When orthorhombic TlCsP2S6 (Pmmn) is calculated with r2SCAN meta-GGA, the ρ is 3.45 g/cm3, the signed distance to the hull of all other phases (positive above) is 2 meV per atom and the cohesive energy per atom is 3.34 eV per atom. We ran r2SCAN meta-GGA on triclinic WLiNa3O5 (P-1) and found that its ΔHf is -2.23 eV per atom. We ran derived from HSE06, and from the study of doping limits (r2SCAN+rVV10, against HSE06's band edges) on cubic Sc2GeSe4 (Fd-3m) and found that its Fermi energy range ΔEF between the two doping limits is 0.50 eV. When orthorhombic GaCu7K40O16Se8 (Imm2) is calculated with HSE06 hybrid DFT, the net spin moment is 0.00 μB/atom. When the (101) surface plane of triclinic Ca3V12O32B (P1) is calculated with r2SCAN meta-GGA (remark: may be polar), the E_surf is 0.56 J/m². When rhombohedral Ir2Ba3O9 (R-3c) is calculated with a learned potential, on slabs that it relaxed and DFT didn't, the average surface energy of the equilibrium crystal shape from slabs relaxed with a machine-learned potential rather than DFT is 0.66 J/m², the relative area of the predominant {hkl} family on the equilibrium crystal shape (ECS), from MLIP-optimized slabs without DFT reoptimization is 62 %, the flatness of the equilibrium crystal shape from slabs relaxed with a machine-learning potential rather than DFT is 1.28, the elongation of the Wulff construction from slabs optimized with a machine learning interatomic potential but not with DFT is 1 and the equilibrium morphology sphericity (slabs optimised by ML potential, not by DFT) is 0.90. We ran HSE06 hybrid DFT on 2H-NbLiS2 and found that its computed bandgap is 1.14 eV. We ran r2SCAN+rVV10, against HSE06's band edges on C at the N position in monoclinic ZnN6 (P21/c) and found that its distance of the deepest charge transition level from the closer band edge is 1.50 eV and its acceptor transition level of the dopant relative to the valence-band maximum is 1.50 eV. We ran r2SCAN+rVV10, averaged at 300 K on AlAsO4 (I41md) and found that its direction-averaged hole mass is 1.42 m₀. When monoclinic AlBiTe3 (P21/m) is calculated with r2SCAN+rVV10, the bulk modulus K is 18 GPa. When CdTe (Pa-3) is calculated with r2SCAN+rVV10, the ΔHf is -0.46 eV per atom. In experiments on CdTe (zincblende, F-43m), the formation enthalpy is -22.1 kcal/mol, or -0.479 eV/atom. We ran r2SCAN meta-GGA on Li3InN2 (Ia-3) and found that its ρ is 4.23 g/cm3, its signed distance to the hull of all other phases (positive above) is -63 meV per atom and its cohesive energy per atom is 3.23 eV per atom. When trigonal Sc2Ni6O9 (P-31m) is calculated with HSE06 hybrid DFT, the ΔHf is -2.09 eV per atom. When tetragonal TaZnMgLaO6 (P42/n) is calculated with r2SCAN meta-GGA, the bulk modulus K is 166 GPa. When tetragonal ordered Mn3Ge0.5Si0.5 (P4/mmm) is calculated with r2SCAN meta-GGA, the atomic volume is 12.4 Å^3/atom. When Zr3Ni3InSb2 (Imm2) is calculated with DFT-LDA, the computed bandgap is 0.00 eV. We ran HSE06+D3 on triclinic Sn6Ga2Hg3I14Br2Cl8 (P-1) and found that its net spin moment is 0.00 μB/atom. When the (110) surface plane of monoclinic NbHfO3N (P21) is calculated with r2SCAN meta-GGA, the E_surf is 1.56 J/m². When triclinic Mo4Cs5AsO16 (P-1) is calculated with r2SCAN meta-GGA, the ΔHf is -2.14 eV per atom. When the (11-1) surface plane of monoclinic ReNb7Ta7RhO40 (Cm) is calculated with r2SCAN meta-GGA (remark: may be polar), the E_surf is 1.01 J/m². When tetragonal ThGa2Na2Si3O12 (I41/acd) is calculated with HSE06 hybrid DFT, the computed minimum vertical gap between the valence and conduction bands is 5.88 eV. We ran HSE06 hybrid DFT on orthorhombic Re2MgN4 (Pnnm) and found that its computed bandgap is 0.85 eV. We ran r2SCAN+U+rVV10 on monoclinic Mn5Pb2O12 (C2/m) and found that its maximum magnetic moment on an individual atom is 2.67 μ_B, its magnetic polarization J is 0.00 T and its energy advantage of parallel spin alignment over the best alternative arrangement is -1 meV per magnetic atom. When Ra2ZnTeO6 (R-3m) is calculated with r2SCAN meta-GGA, the computed bandgap is 2.44 eV.